DFT-r2SCAN gives the (11-21) surface of NdPtIn (space group P-62m) a γ<sub>surf</sub> of 1.08 J m-2.
DFT-r2SCAN predicts that BeNb<sub>4</sub>C<sub>2</sub> (space group Cmcm) has a cell volume per atom of 13.1 Å3/atom.
DFT-HSE06 predicts that AlGaAsP (space group R3m) has a calculated E<sub>gap</sub> of 2.10 eV.
r2SCAN+rVV10 gives a (021)-oriented MnNbOF5·4H2O surface (space group P2_1) (remark: perhaps lowered by a distortion) a γ<sub>surf</sub> of 0.55 J m-2.